tetragonal ZnZr$_{8}$N$_{4}$ (I4/m), fluorine at an interstitial site by DFT (r2SCAN) => binding energy E$_{b}$ of one inserted F atom 3.80 eV, relaxation volume of one F interstitial 8.8 Å3, Δμ$_{tot}$ of the cell upon incorporation of a single F atom 0.00 Bohr magnetons
orthorhombic Ba$_{2}$Sc$_{2}$O$_{5}$ (Pbam), fluorine at an interstitial site by DFT (r2SCAN) (remark: may include the filling of a band) => binding energy E$_{b}$ of one inserted F atom 3.42 eV
Cr3Si-type Nb$_{3}$Si, fluorine at an interstitial site by DFT (r2SCAN) => binding energy E$_{b}$ of one inserted F atom 1.46 eV, relaxation volume of one F interstitial 14.0 Å3, Δμ$_{tot}$ of the cell upon incorporation of a single F atom 0.00 Bohr magnetons
monoclinic YTa$_{3}$N$_{6}$ (P2$_{1}$/m), fluorine at an interstitial site by DFT (r2SCAN) (remark: may include the filling of a band, with the framework broken) => binding energy E$_{b}$ of one inserted F atom 1.52 eV